the aqueous reaction H3PO4 + Ge(OH)(OGeOH) → P(O)(OH)2(OGeOH) + Ge(OH)2, undissociated molecules at 1 mol/L in pure water, no explicit solvent by PBE0-D3(BJ)/SMD//B3LYP-D4 (remark: checked against only a few measurements) → Gibbs free energy of reaction at 25 °C -15.5 kJ mol⁻¹
α-cristobalite SiO2(101) with 4.9 single silanols per nm², band of the antisymmetric C-H stretch of CH3 bonded to C (one mode per cell) at the reacting site after the step Hf-O-H* + ZnEt2 → Hf-O-ZnEt* + C2H6 (earlier: HfCl4 binds at O-H and loses Cl as HCl, then H2O replaces the grafted group's Cl with OH, releasing HCl (three times)), 1.6 nm² cell by r2SCAN+rVV10 (remark: such values missed their lab check in r2SCAN+rVV10; the product may have lower forms) → ν̃_harm 3087 cm⁻¹, anharmonicity-corrected wavenumber (Morse model) 2953 cm⁻¹, harmonic frequency with H replaced by D 2285 cm⁻¹
amorphous gallium zinc oxide with an atomic Ga:Zn ratio of 2:1, O atom (neighbours Zn at 1.86 Å (which has 4 O), Ga at 1.89 Å (5 O), Ga at 1.92 Å (5 O)), defect-free, quenched sample 5, 1 eV broadening, energy scale calibrated to ZnO's measured peak by LAK with a full core hole on r2SCAN geometries (remark: such values missed their lab check; a learned potential made the glass) → O K-edge absorption onset at a cross section of 0.25 Mb 532.43 eV, centre of gravity of the oxygen K-edge X-ray absorption spectrum over 528–548 eV 538.85 eV, photon energy of the 1st of 3 absorption maxima at the oxygen K edge 534.7 eV, E_peak (O K-edge XAS, 2nd of 3 peaks) 537.2 eV, O K-edge XAS peak energy E_peak (3rd of 3) 544.2 eV
a-InGaZnO (In:Ga:Zn = 1:1:2), In atom (bonded to 5 O; 2.66 Å from the defect) at interstitial H (charge +1; as a hydroxyl; nearest metals Ga at 2.5 Å, In at 2.7 Å, Zn at 2.7 Å, Zn at 2.7 Å and Zn at 2.9 Å) by HSE06 on r2SCAN geometries (remark: such values missed their lab check, which had only other elements; a learned potential made the glass) → ¹¹⁵In quadrupolar coupling constant C_Q 263 MHz
Si₀.₅Ge₀.₅(100) with Si–OH and Ge–H on every dimer, alternating sides along the dimer row, surface Ge atom (bonded to O, 2 Si and Ge; 3.0 Å below the adsorbate-free surface's top heavy atom) beside intact adsorbed RuO4, coverage 0.82 per nm² by r2SCAN+rVV10 (remark: one random arrangement of the alloy; at best metastable, as a reacted form is lower; a bond of the surface opens) → Ge–O bond length 2.01 Å, shortest Ge–Si bond 2.40 Å, length of the longest germanium–silicon bond 2.41 Å, d_Ge-Ge 2.43 Å
bare (101̄0) surface of GaN, ordered monolayer of the carboxylic acid C9H18O2 (R-COOH → RCOO* + H*, R = octyl, H* on a surface anion), 2.43 molecules per nm², 2 per cell by rev-vdW-DF2 (remark: this kind of calculation missed its lab check; such tilts were far too large) → mean chain tilt from the substrate normal 70.5 deg
cubic BN (F-43m) with Se at 3.12% of the N positions and a dopant density of 2.7 × 10²¹ /cm³, periodic array of neutral dopants, at the undoped r2SCAN lattice, no spin-orbit coupling by TASK on r2SCAN geometries (remark: not checked against measurements) → band velocity at E_F normalised to the undoped value after correction for band folding by the dopant array 0.99, spectral weight of the unfolded band at the Fermi surface 83 %, Se-projected weight of the band at E_F 6.2 %, pre-doping band weight on the replaced atom at E_F 1.2 %
a-InGaZnO (In:Ga:Zn = 5:1:3), O atom (bonded to 1 In and 2 Ga at 1.86 to 2.18 Å), defect-free, quenched sample 6 by HSE06 on r2SCAN geometries (remark: such values missed their lab check; a learned potential made the glass; the sign means little, as η is near 1) → C_Q(¹⁷O) -4.93 MHz
CH₃CH₂I* → C₂H₅* + I* on EtCp-precovered Ru(0001) (1.9 EtCp/nm²), 1.59 nm² cell by rev-vdW-DF2 (remark: further bonds break past the saddle) → stretched C-I bond length in the TS geometry (bond breaking) 2.66 Å, imaginary frequency of the transition state (magnitude, rigid slab) 58 cm⁻¹, transition-state net Bader charge of the adsorbate -0.15 e, change in forward activation energy on including zero-point energy -0.07 eV
amorphous In-Zn oxide (In:Zn = 1:3), Zn atom (bonded to 4 O; 3.31 Å from the defect) at an O vacancy (charge +2; the missing O was bonded to 1 In and 4 Zn; nearest metals Zn at 2.0 Å, Zn at 2.1 Å, Zn at 2.3 Å, In at 2.4 Å and Zn at 3.0 Å) by r2SCAN (remark: not checked against measurements; a learned potential made the glass; includes a lasting rearrangement of the glass; without the cell's charged background, about 0.2 eV higher per unit of positive charge; with the core hole its sign may differ) → Zn 1s binding energy shift in the initial-state approximation, relative to the Zn mean in the pristine film -0.11 eV, initial-state Zn 1s core-level binding energy shift relative to the same atom in the defect-free structure 0.08 eV
reaction SiH₃N(CH₃)₂* → SiH₂N(CH₃)₂* + H* on Si-terminated TaSi₂(101̄2) precovered with 7.9 CH₃O per nm², 1.53 nm² cell by rev-vdW-DF2 (remark: this method missed its lab check on clean surfaces' barriers; the surface itself rearranges; the layer rearranges into a lower form than its reference; an adsorbed state may be short-lived; it may split as it lands; the layer has a lower arrangement that the search missed; counts from the reactant's rearranged layer; the top may be too high, as its layer is in a higher form than the reactant's; the search may have missed a lower arrangement of the layer; may include a further rebuilding of the surface) → reaction barrier measured from the adsorbed reactant 1.09 eV
Ir(EtCp)(CO)2 + OH → Ir(cyclo[C(CHCH₃)CHCHCHCH])(CO)₂ + H₂O (gas-phase abstraction) by transition-state theory with Eckart tunneling on PBE0-D3(BJ)//ωB97X-D3(BJ) (remark: not checked against measurements; overstated, as the saddle lies below the reactants) → log₁₀ of the rate coefficient in cm³ molecule⁻¹ s⁻¹ at 100 °C in the high-pressure limit -9.8, log₁₀ of the rate coefficient in cm³ molecule⁻¹ s⁻¹ at 200 °C in the high-pressure limit -10.4, log₁₀ of the rate coefficient in cm³ molecule⁻¹ s⁻¹ at 300 °C in the high-pressure limit -10.9, log₁₀ of the rate coefficient in cm³ molecule⁻¹ s⁻¹ at 400 °C in the high-pressure limit -11.2
GaN capped with SiO₂ on its polar surfaces, Ga atom (bonded to 2 O at 1.78 to 1.95 Å and 2 N at 1.92 to 1.93 Å; 2.0 Å from the defect's centre; 0.7 Å into the GaN from the interface at the Ga face (0001) of GaN) at an N vacancy (charge -1; 1.3 Å into the GaN from the interface at the Ga face (0001) of GaN) in a stack by HSE06 ΔSCF (remark: atoms' shifts narrowly missed their lab check; one small model of the interface; atoms move off their sites) → Ga 2p core-level shift relative to the same atom in the defect-free structure -0.30 eV
an extra Ni atom in amorphous Si2N2O, mean over cells' lowest sites by r2SCAN (remark: not checked against measurements; a learned potential made the glass; the guest binds to a flaw of the glass in some cells) → (2+/+) double donor level above the valence band 0.33 eV, (+/0) donor level above the valence band 1.14 eV, (0/-) acceptor level above the valence band 2.58 eV
the reaction Ru(CO)4* → Ru(CO)3* + CO* on Ru/Si-terminated CsCl-type RuSi(110) precovered with 10.3 H per nm², 0.97 nm² cell by harmonic transition-state theory on r2SCAN+rVV10//rev-vdW-DF2 (remark: the same calculation in rev-vdW-DF2 missed its lab check on clean surfaces' barriers; the layer rearranges into a higher form than its reference, and a lower one may exist; it may split as it lands; only an estimate, as no saddle converged; may be too fast, as any rise to the separated fragments isn't counted) → log10(k_1/s⁻¹), forward step, T = 200 °C 10.4, log10(k_1/s⁻¹), forward step, T = 300 °C 10.7, log10(k_1/s⁻¹), forward step, T = 400 °C 11.0
SiHCl₃* scission to SiHCl₂* + Cl* on Si-terminated CoSi₂ (111) precovered by 3.4 C5H4Et (EtCp) nm⁻², 1.49 nm² cell by r2SCAN+rVV10//rev-vdW-DF2 (remark: the same calculation in rev-vdW-DF2 missed its lab check on clean surfaces' barriers; the layer has a lower arrangement that the search missed; the barrier may be too high, as the path starts above the reactants' lowest state; the barrier may be too low, as DFT didn't follow the whole path) → reaction barrier measured from the adsorbed reactant 2.01 eV, TS energy vs. gas-phase reactant 1.57 eV
4H-silicon carbide, Ga_Si-Hᵢ complex, 4H polytype, charge -1, spin 1/2, on the quasi-cubic site of Si, about Cs symmetry, nucleus: Si with 4 C at 1.85 to 1.90 Å, 3.9 Å from the atom with the most spin, mean of 2 alike by r2SCAN on HSE06 geometries (remark: this charge is never the stable one) → local spin population from Voronoi analysis 0.020 electrons
clean Cu(111), C atom (bonded to 3 H and C) of intact adsorbed (1,3-cyclohexadiene)(methylcyclopentadienyl)iridium, coverage 0.67 per nm² by PBEsol ΔSCF on r2SCAN+rVV10 geometries (remark: its lab check passed, but had no case like this; partly dissociated, with a bond stretched by over 18%) → BE(C 1s) relative to the Fermi edge with single-line experimental calibration 284.68 eV
near-interfacial oxygen vacancy in the HfO₂/GaN(0001) system, 3.3 Å into the amorphous HfO2 from interface 1, the Ga face, (0001), of GaN against HfO2, at a site bonded to 4 Hf by HSE06 (remark: one site in one model) → net spin polarization N↑ − N↓ in charge state -1 1 μ_B, minimum Hf–Hf distance across the vacancy (q = -1) 3.06 Å, max. Hirshfeld spin per atom (Hf, q = -1) 0.27 μ_B
sphalerite-structure ZnO:(Na,Sc) with 25 at.% Na and 25 at.% Sc relative to all cations, stress-free, one quasi-random Zn24Na12Sc12O48 cell by PBEsol (remark: not checked against measurements) → energy relative to the rock salt phase 166.3 meV per formula unit
amorphous gallium zinc oxide with an atomic Ga:Zn ratio of 5:1, Zn atom (with a share of the trapped electrons; neighbours O at 2.05, 2.08 and 2.13 Å; nearest metal Ga at 2.60 Å; 1.84 Å from the defect) at an O vacancy (charge 0; the missing O was bonded to 2 Ga and 1 Zn; nearest metals Ga at 1.3 Å, Zn at 1.8 Å, Ga at 2.4 Å, Ga at 2.9 Å and Zn at 3.5 Å) by LAK on r2SCAN geometries (remark: such values missed their lab check; a learned potential made the glass) → ⁶⁷Zn quadrupolar coupling constant C_Q 18.2 MHz, quadrupolar asymmetry 0.46
clean (0001) surface of β-Si₃N₄, surface Si atom (bonded to 3 N, and to N of the adsorbate; 0.3 Å below the adsorbate-free surface's top heavy atom; one of 2 alike) beside intact adsorbed SiH(NMe2)3, coverage 0.67 per nm² by r2SCAN ΔSCF on r2SCAN+rVV10 geometries (remark: its lab check passed, but had no case like this; the surface is metastable, as it has a lower form; at best metastable, as a reacted form is lower) → Si 2p3/2 core ionization energy (relative to the vacuum level of the surface with no adsorbate, calibrated using one experimental peak) 106.88 eV, XPS chemical shift of Si 2p3/2 from the substrate component 0.07 eV, Si 2p3/2 core-level shift excluding final-state screening, relative to the same line of the substrate 0.14 eV, relaxation contribution to the Si 2p3/2 chemical shift with respect to the substrate peak -0.07 eV
single Ta atom adsorbed at an A-type, square-microfaceted step of Rh(111) by transition-state theory on r2SCAN+rVV10 with PBEsol's prefactor (remark: this method missed its lab check on barriers; the adatom is metastable, as it's lower once it enters or rearranges the surface; the slab's magnetism may be an artefact) → hopping rate per path for step descent at 25 °C 9.4e-11 s⁻¹, hopping rate per path for step descent at 100 °C 2.9e-06 s⁻¹, hopping rate per path for step descent at 250 °C 0.39 s⁻¹, hopping rate per path for step descent at 400 °C 270 s⁻¹
antimony(III) telluride (Sb₂Te₃), Sb primary knock-on atom (PKA), tetradymite structure, bonded to 6 Te, 140-atom cell at 0 K, at r2SCAN+rVV10's lattice, kicked along [-1 0.39 0.61 0.14], 19° from pointing at a bonded neighbour, on a line that passes 1.0 Å from the Te atom 2.8 Å ahead, one trajectory after a recoil of 20.6 eV by r2SCAN (remark: not checked against measurements) → stored energy of the relaxed damage 1.00 eV
CCF* → CF* + C* on Ir(100) by harmonic transition-state theory on RPBE//rev-vdW-DF2 → log10(k_1/s⁻¹), forward step, T = 200 °C 2.9, log10(k_1/s⁻¹), forward step, T = 300 °C 4.7, log10(k_1/s⁻¹), forward step, T = 400 °C 6.0, log₁₀(k_−1/s⁻¹), reverse step, per site with θ = 1 for each reacting adsorbate, T = 300 °C -2.5
the intermediate in the aqueous cleavage of the Si-O bond of Si(CH3)2-O in the ring Si(CH3)2O(SiH2O)3 (a cluster model of a low-k organosilicate) by HF2⁻, 3 further explicit waters, etchant at 1 mol/L, associative path; at this point: adduct by B3LYP-D4/C-PCM → internuclear distance of the scissile Si–O bond to the leaving group 1.772 Å, Si–F distance to the incoming group 1.984 Å, new bond–leaving group bond angle 176 deg
zinc telluride (ZnTe), V_Te-Hᵢ complex, charge +1, C2v symmetry, local vibrational mode: the highest of 4 found about its light atoms, an asymmetric Zn-H-Zn stretch by r2SCAN (remark: rough, as the stretch pulls hard on its neighbours) → Δω_harm (H→D at the defect) -317.0 cm⁻¹, harmonic isotopic frequency ratio ω_H/ω_D (D substituted for the H atom of the defect) 1.411
AlOs (space group Pm3̄m, #221), free-standing (110) slab, 2.97 nm thick,, 14 atomic layers, 300 K, current along [1-10] by PBEsol on rescaled r2SCAN geometries (remark: not checked against measurements) → G_ball/W (ΔE_F = -0.2 eV) 38.8 G₀/nm, G_ball/W (ΔE_F = -0.1 eV) 38.2 G₀/nm, G_ball/W (ΔE_F = +0.1 eV) 35.9 G₀/nm, G_ball/W (ΔE_F = +0.2 eV) 33.1 G₀/nm
gaseous MnF, name: manganese monofluoride by binary-encounter-Bethe (BEB) theory on G0W0 levels//ωB97X-D3(BJ) (remark: not checked against measurements) → σ_max (total electron-impact ionization) 5.14 Å², incident electron energy at maximum ionization cross section 96 eV
OH-terminated β-Ga₂O₃(010) with 5.8 terminal and 5.8 bridging hydroxyls per nm², N atom (in H3N2; bonded to 2 H and N; accepting an H bond from O, donating an H bond to O) of the adsorbed product of the step OH* + N2H4 → NHNH2* + H2O, coverage 0.73 per nm² by HSE06 ΔSCF on r2SCAN+rVV10 geometries (remark: not checked against measurements; the product may have lower forms) → N 1s core-level shift with respect to N bound to 2 H and another N in gaseous N₂H₄ -1.23 eV
amorphous indium zinc oxide with an atomic In:Zn ratio of 1:2, In atom (bonded to 6 O; 3.81 Å from the defect) at an O vacancy holding two H (charge 0; as two H on metals; the missing O was bonded to 2 In and 2 Zn; nearest metals Zn at 1.9 Å, In at 2.4 Å, Zn at 2.6 Å, In at 2.8 Å and Zn at 3.0 Å) by r2SCAN (remark: such values missed their lab check, which had only other elements; a learned potential made the glass; the sign means little, as η is near 1) → ¹¹⁵In quadrupolar coupling constant C_Q -183 MHz, quadrupolar asymmetry 0.95
the reaction Al(N(CH3)2)2* → Al(N(CH3)2)* + N(CH3)2* on Al-terminated θ-CuAl2(001) precovered with 13.7 O per nm², 1.46 nm² cell by harmonic transition-state theory on r2SCAN+rVV10//rev-vdW-DF2 (remark: the same calculation in rev-vdW-DF2 missed its lab check on clean surfaces' barriers; the surface itself rearranges; the layer rearranges into a lower form than its reference; the layer has a lower arrangement that the search missed; the saddle has no imaginary mode on a rigid slab; counts from the reactant's rearranged layer; may include a further rebuilding of the surface) → log10(k_1/s⁻¹), forward step, T = 200 °C 12.1, log10(k_1/s⁻¹), forward step, T = 300 °C 12.3, log10(k_1/s⁻¹), forward step, T = 400 °C 12.4